DFT results

Within r²SCAN, MgGa2GeN4 in I-42m is found to have a hole conductivity effective mass (directional harmonic mean) of 0.556 m_0.

orthorhombic ordered In0.4Al0.6As0.6P0.4 in No. 44 was studied in MS2, where its hole conductivity effective mass (directional harmonic mean) equals 0.272 m_0.

Within WC, trigonal Cs3ClBr2 in No. 164 (remark: doubtful) is found to have a hole conductivity effective mass (directional harmonic mean) of 2.204 m_0.

Within WC, monoclinic CsLiCdO2 in No. 12 (remark: doubtful) is found to have a hole conductivity effective mass (directional harmonic mean) of 1.595 m_0.

Al3BN2P2 in P-4m2 was studied in r²SCAN (remark: doubtful), where its hole conductivity effective mass (directional harmonic mean) equals 0.437 m_0.

rhombohedral BePb4SSe4 in No. 160 was studied in PBEsol, where its hole conductivity effective mass (directional harmonic mean) equals 0.540 m_0.

orthorhombic Ba4TeSeH4 in No. 65 was studied in r²SCAN (remark: doubtful), where its hole conductivity effective mass (directional harmonic mean) equals 1.751 m_0.

Within r²SCAN, triclinic InAu2AsTe4 in No. 1 (remark: doubtful) is found to have a hole conductivity effective mass (directional harmonic mean) of 0.403 m_0.

orthorhombic CaZn3SeTeS2 in No. 25 was studied in HLE16 (remark: doubtful), where its hole conductivity effective mass (directional harmonic mean) equals 0.594 m_0.

tetragonal AuH4WNS4 in No. 82 was studied in r2SCAN+D3(BJ), where its hole conductivity effective mass (directional harmonic mean) equals 2.357 m_0.

Within optB86b-vdW, rhombohedral MgPb2Ge2S5 in No. 160 (remark: doubtful: the gap is so narrow that the bands may be inverted) is found to have a hole conductivity effective mass (directional harmonic mean) of 0.181 m_0.

tetragonal Mg3GeS4 in No. 121 was studied in WC, where its hole conductivity effective mass (directional harmonic mean) equals 0.870 m_0.